Calculated properties

Crystal; Symmetry; Case; Functional; Remark; Result
Au4ZrMg2Ge; P4/mmm; -; DFT (r2SCAN); -; "ρ_calc 11.32 g/cc; ⟨dNN⟩ 2.881 Å; length of lattice vector a 4.506 Å; c 7.231 Å; mean distance between the gold site and the 14 closest atoms 3.077 Å"
Mo3NbSe7Te; P3m1; at 4.5 GPa; rVV10; without LO-TO splitting; top zone-centre optical mode 327 cm^-1
In2GaPBi2; P3m1; -; DFT (r2SCAN); -; N(E) within ~0.2 eV of EF 0.095 states/eV per atom
AcF2I; P-3m1; -; r2SCAN+D3(BJ); -; volume per atom 24.2 Å³ per atom
CdGa2S4; P-42m; -; DFT (PBEsol); -; formation enthalpy -0.70 eV atom⁻¹
YMg6Ca; P4/mmm; -; DFT (r2SCAN); -; volume per atom 26.2 Å³ per atom
Al8P4As3Sb; P3m1; -0.75% uniaxial strain along [11-20]; DFT (PBEsol); -; frequency of the lowest Γ-point optical mode (negative values denote imaginary frequencies) 32.92 cm^-1
W3MoO12; Pm; +1.6% (001) biaxial strain; PET-MAD-S 1.6 (machine-learned potential); -; volume per atom 14.2 Å³ per atom